First-principles data

compound & space group & system & method & remark & result \\
\hline
LuCu2Si2 & I4/mmm, No. 139 & cell and coordinates from the r²SCAN meta-GGA & r2SCAN + Boltzmann transport with a constant relaxation time & this method missed its lab check on Hall coefficients for a constant mean free path & ordinary low-field Hall coefficient R_H for B ∥ a at 295 K (negative for electrons) 1.22 ×10⁻¹⁰ m³/C; low-field ordinary Hall coefficient R_H at 295 K for B ∥ c 0.272 ×10⁻¹⁰ m³/C; orientation-averaged normal Hall coefficient at 295 K (low field, negative for n-type conduction) 0.907 ×10⁻¹⁰ m³/C \\
monoclinic HfO2 & P21/c & C on O's site, in its lowest form at each charge & HSE06 & not checked against measurements & transition level ε(3+/+) measured from the VBM 2.88 eV; pressure coefficient of ε(+3/+1) − E_V 8 meV/GPa; pressure coefficient of the depth of the (+3/+1) charge transition level below the conduction band edge -7 meV/GPa \\
Σ43 (335)[1-10] symmetric tilt grain boundary in fcc Ir & - & - & r2SCAN & - & nearest-neighbor Ir-Ir distance (shortest) 2.59 Å \\
SiHCl2 adsorbed on Si-terminated tetragonal MoSi2(112) precovered with 4.0 N(CH3)2 per nm² & - & 1.24 nm² surface supercell & rev-vdW-DF2 & - & shortest bond between an Si atom of the adsorbate and an Si atom of the surface 2.36 Å; longest Cl-Si bond length in the adsorbate 2.10 Å; Si–H bond length in the adsorbate 1.48 Å \\
Rh(acac)(CO)2 adsorbed on Al/Rh-terminated RhAl(110) & - & acac: acetylacetonate & optB88-vdW//rev-vdW-DF2 & the same calculation in rev-vdW-DF2 missed its lab check & energy of adsorption (negative = exothermic) -2.69 eV; energy of formation from Rh(s), CH4(g), H2O(g) and H2(g) 6.66 eV \\
β-Si3N4(0001) surface terminated with 6.0 OH nm⁻² and 6.0 NH nm⁻² & - & reaction N-H* + Mo(NMe2)4 → N-Mo(NMe2)3* + HNMe2 (Mo(NMe2)4 = tetrakis(dimethylamido)molybdenum), 10 Pa gas pressure, 1.50 nm² cell & transition-state theory on ωB97M-V//r2SCAN+rVV10 & r2SCAN+rVV10 missed its lab check on sticking probabilities; a higher saddle may lie on the way; a structure isn't fully relaxed; an unconfirmed saddle; its electronic state is in doubt; other bonds change too; the product isn't quite the equation's; the slab has a lower form; with estimated vibrations & lg(r_net / s⁻¹) per site, competing pathways excluded, T = 150 °C -9.6; lg(r_net / s⁻¹) per site, competing pathways excluded, T = 250 °C -8.6; lg(r_net / s⁻¹) per site, competing pathways excluded, T = 350 °C -7.8; lg(r_net / s⁻¹) per site, competing pathways excluded, T = 450 °C -7.3 \\
model structure 3 for the SiO2-on-Si(001) system & - & Si atom (bonded to 4 Si at 2.35 to 2.48 Å; 2.2 Å from the defect's centre; 7.6 Å into the Si from the interface) at a Si vacancy (charge -1; spin moment 1 μB; 8.8 Å into the Si from the interface) in a stack & PBEsol ΔSCF on HSE06 geometries & atoms' shifts narrowly missed their lab check; one small model of the interface; atoms move off their sites; the frozen core made Si's shifts 12% too large in test molecules & Si 2p binding energy shift due to initial-state effects, relative to the line averaged over the silicon interior before the defect is introduced -0.30 eV; final-state relaxation part of the Si 2p chemical shift vs. the average line inside defect-free silicon -0.12 eV \\
reaction SiCl(CH3)3(g) + SiH4(g) → CH3SiCl(CH3)SiH3(g) + CH4(g) & - & - & PW6B95-D3(BJ)//ωB97X-D3(BJ) & not checked against measurements & molar reaction enthalpy Δ_rH at T = 298 K 6.0 kJ/mol \\
Na–Cl pair (neutral atoms, isolated) & - & unrestricted formalism, lowest electronic state obtained & scalar-relativistic r2SCAN & - & number of excess majority-spin electrons at a distance of 0.8 Å 0.00; number of excess majority-spin electrons at a distance of 0.9 Å 0.00; number of excess majority-spin electrons at a distance of 1 Å 0.00; number of excess majority-spin electrons at a distance of 1.1 Å 0.00; number of excess majority-spin electrons at a distance of 1.2 Å 0.00; number of excess majority-spin electrons at a distance of 1.3 Å 0.00 \\
Ti(NH2)I4* → Ti(HI)(NH)I3* on N/Ti-terminated TiN(100) & - & - & harmonic transition-state theory on RPBE//rev-vdW-DF2 & further bonds break past the saddle & 200 °C forward rate constant, log10(k/s⁻¹) 2.3; 300 °C forward rate constant, log10(k/s⁻¹) 4.1; 400 °C forward rate constant, log10(k/s⁻¹) 5.5; 300 °C reverse rate constant, log10(k/s⁻¹) 10.0 \\
TiHBr3* ⟶ TiBr3* + H* at the Al-terminated (110) facet of γ-phase TiAl & - & - & rev-vdW-DF2 & - & titanium-hydrogen distance in the activated complex (bond being broken) 2.99 Å; ν_imag of the transition state (magnitude, slab frozen) 23 cm⁻¹; net adsorbate charge at the transition state from Bader analysis -1.69 e; zero-point energy correction to the forward activation energy -0.03 eV \\
Sb-doped 3C-SiC (F-43m) with 3.12% of the Si sites substituted (1.5×10²¹ cm⁻³) & - & non-SOC calculation, ordered array of neutral impurities, host at its undoped r2SCAN lattice constants & r2SCAN & not checked against measurements & calculated host bandgap before doping 1.720 eV \\
gas-phase reaction HfI4 + Si(OH)(OSiH3)3 → Hf(OSi(OSiH3)3)I3 + HI & - & second reactant: a molecular model of a lone silanol; surface modeled: silica & transition-state theory with Eckart tunneling on ωB97M-V//ωB97X-D3(BJ) & not checked against measurements; another of the model's groups binds in the highest saddle, which may lie too low; overstated, as the saddle lies below the reactants & decadic logarithm of the reaction rate constant in cm³ per molecule per second at 100 °C in the high-pressure limit -15.2; decadic logarithm of the reaction rate constant in cm³ per molecule per second at 200 °C in the high-pressure limit -15.6; decadic logarithm of the reaction rate constant in cm³ per molecule per second at 300 °C in the high-pressure limit -15.9; decadic logarithm of the reaction rate constant in cm³ per molecule per second at 400 °C in the high-pressure limit -16.0 \\
the gas-phase ligand exchange TaI5 + Si2H6 → TaHI4 + SiH3SiH2I & - & - & ωB97M-V//ωB97X-D3(BJ) & not checked against measurements & enthalpy barrier at 298 K with respect to the free reactants on the singlet potential energy surface 56.2 kJ/mol \\
gaseous Se(SiH3)2 & - & name: bis(silyl)selenium & ωB97M-V//ωB97X-D3(BJ) & not checked against measurements & ionization energy without geometry relaxation 9.12 eV; adiabatic ionization energy 8.75 eV \\
perovskite SrHfO3 with 1 Sr for Hf and 1 O vacancy in 8 formula units & - & lowest arrangement found, stress-free, space group P1, pseudocubic axes a ≤ b ≤ c, single domain at 0 K and fixed strain & PBEsol & the same calculation in r2SCAN+rVV10 missed its lab check & mean static dielectric constant ε_0 29.3; static dielectric constant along a 28.3; static dielectric tensor component ε_bb 30.5; static permittivity ε_c 29.0 \\